DFT results

| Formula | System | Functional | Remark | ⁶⁷Zn quadrupole coupling C_Q (eQV_zz/h) [MHz] |
|---|---|---|---|---|
| a-InGaZnO4 (cooling rate 3 K/ps) | Zn atom (bonded to 4 O; 3.17 Å from the defect) at an O vacancy holding two H (charge +2; as one H on metal and a hydroxyl; the missing O was bonded to 1 In, 1 Ga and 2 Zn; nearest metals Ga at 1.9 Å, Zn at 2.1 Å, Zn at 2.5 Å, In at 2.6 Å and Ga at 3.5 Å) | HSE06 on r²SCAN geometries | such values missed their lab check; a learned potential made the glass; includes a lasting rearrangement of the glass | -33.9 |